Simulation summary

| Formula | Symmetry | System | Method | Remark | Result |
|---|---|---|---|---|---|
| diffusion of the Al vacancy along the Σ5 (310)[001] symmetric tilt grain boundary in θ-CuAl2 | - | - | r2SCAN | not checked against measurements | energy barrier to migration along [001] 0.29 eV; energy barrier to migration along [1-30] 1.40 eV; minimum migration barrier over directions, relative to the bulk value -0.26 eV; migration barrier in the easiest direction minus the bulk's, plus the segregation energy -1.09 eV |
| amorphous indium gallium oxide with an atomic In:Ga ratio of 1:1 | - | O atom (neighbours Ga at 1.87 Å (which has 4 O), Ga at 1.89 Å (5 O), In at 2.02 Å (5 O)), undefected host, quenched structure no. 3, broadening width 1 eV, energies corrected to reproduce the experimental peak in ZnO | r2SCAN with half a core hole | such values missed their lab check; a learned potential made the glass | O K-edge onset energy (σ = 0.25 Mb) 532.14 eV; O K-edge XAS centroid (528–548 eV) 539.21 eV; oxygen K-edge absorption peak energy (1st of 3 peaks) 537.0 eV; E_peak (O K-edge XAS, 2nd of 3 peaks) 539.7 eV; hν at O K-edge XAS peak 3 of 3 544.0 eV |
| 4-layer stack of H-MoTe2 in AbA BcB CaC BcB stacking | - | atomic planes listed from the bottom, A/B/C for anions and a/b/c for cations | rev-vdW-DF2 | not checked against measurements | average electrostatic potential at the atoms of layer 2 relative to those of layer 1 (layers numbered from the bottom) -47.6 mV; average electrostatic potential at the atoms of layer 3 relative to those of layer 2 (layers numbered from the bottom) -54.3 mV; average electrostatic potential at the atoms of layer 4 relative to those of layer 3 (layers numbered from the bottom) 43.2 mV |
| β-Si3N4(0001) with 6.0 OH and 6.0 NH per nm², carrying the product of O-H* + MoO2Br2 → O-MoO2Br* + HBr | - | reaction MoO2Br* + H2 → MoHO2* + HBr, simulation cell cross-section 1.50 nm² | r2SCAN+rVV10 | the reference surface relaxed to a lower form; the slab has a lower form | bond distance of the new Mo-H bond in the final state 1.71 Å |
| periodic (001) heterostructure of rutile-structured TiO2 and SiO2 | - | 3 then 1 cation planes per repeat, zero-stress cell, Amm2 (No. 38), axes as in ideal rutile, a ≤ b | PBEsol | not checked against measurements; the cell is polar, so this may be a frozen ferroelectric's response; undoped rutile TiO2 comes out much too soft | ionic polarization calculated from formal charges 21.9 μC cm⁻² |
| amorphous Al2O3 film surface with an areal OH density of 7.2/nm² | - | reaction C6H5S* + H2 → PhSH + H* at a full inhibitor layer of benzenethiol (bound by PhSH + OH* → C6H5S* + H2O; 2.7 per nm²), 1.11 nm² slab cell, gas phase at 10 Pa | transition-state theory on HSE06-D3(BJ)//r2SCAN+rVV10 | r2SCAN+rVV10 missed its lab check on layers' densities and losses; a higher saddle may lie on the way; includes a surface proton's move; one patch of a glass that a learned potential made; other bonds change too; the reference surface relaxed to a lower form; the slab has a lower form | Arrhenius activation energy of the surface reaction starting from the adsorbed state at 250 °C 1.22 eV; log10 of the first-order rate constant for reaction of the adsorbed species, in s⁻¹, at 250 °C -0.7 |
| single Mn atom on freestanding monolayer 1H-MoSe2 with a V_Mo defect | - | adsorbed state, 80-atom supercell of the sheet | r2SCAN+rVV10 | - | HOMO energy relative to the vacuum level on the atom's side -5.00 eV; LUMO energy relative to the vacuum level on the atom's side -4.63 eV |
| OH-covered a-InGaZnO4 with 6.9 OH nm⁻² | - | reaction O-InCl2* + H2O → O-InCl(OH)* + HCl (co-reactant's ligand exchange; following O-H* + InCl3 → O-InCl2* + HCl; the grafted In is bonded to three O of the surface), periodic surface cell, 1.16 nm² | r2SCAN+rVV10 | this method missed its lab check on barriers; a higher saddle may lie on the way; a lower path may exist; no saddle was found; one patch of a glass that a learned potential made | activation energy with respect to the adsorbed reactant 1.72 eV |
| L12 TiIr3 | Pm-3m | - | TASK | not checked against measurements | AFS (sum of spin-up and spin-down) 38.2 Å⁻²; average Fermi velocity 6.25 ×10⁵ m/s; DOS at EF 0.672 states/(eV atom) |
| gas-phase reaction HfCpCl3 + cyclo[OSiH2OSiH2OSiH2] → Hf(OSiH2OSiH2OSiH2Cl)CpCl2 | - | second reactant: a molecular model of a siloxane ring of three Si; surface modeled: silica | transition-state theory with Eckart tunneling on PBE0-D3(BJ)//ωB97X-D3(BJ) | not checked against measurements | log10 k at 100 °C (high-pressure limit, k in cm³ molecule⁻¹ s⁻¹) -23.9; log10 k at 200 °C (high-pressure limit, k in cm³ molecule⁻¹ s⁻¹) -22.3; log10 k at 300 °C (high-pressure limit, k in cm³ molecule⁻¹ s⁻¹) -21.2; log10 k at 400 °C (high-pressure limit, k in cm³ molecule⁻¹ s⁻¹) -20.4 |
| TiCl4 on the aminated (001) surface of monoclinic HfO2, carrying 3.8 bridging NH2 and 3.8 bridging OH groups per nm² | - | molecular adsorption, coverage 0.95 nm⁻² | r2SCAN+rVV10 | the surface is metastable, as it has a lower form | E_def(surface) 0.87 eV; E_def(adsorbate) 1.63 eV; adsorbate-surface interaction energy E_int at the adsorbed geometry -4.43 eV; adsorption energy contribution from nonlocal vdW correlation -0.59 eV; ZPE change on adsorption 0.03 eV; highest adsorbate harmonic frequency 637 cm⁻¹ |
| (43-73) twin interface in TaN (WC type) | - | - | PBEsol | not checked against measurements | work of separation, W_sep 4.44 J/m2 |